First-principles data

r²SCAN predicts that Cr_Ta in Ta2Zn3O8 [C2/c] (1 in every 4 substituted) has a lattice constant a of 8.813 Å, a lattice constant b of 8.250 Å, a lattice constant c of 9.440 Å, a mean distance from the doped site to its 6 nearest neighbours of 1.890 Å and a change in volume per atom of -2.590 %.

r²SCAN gives MoTa2N3 [P-6m2] a density of states within about 0.4 eV of the Fermi level of 0.333 states/eV per atom.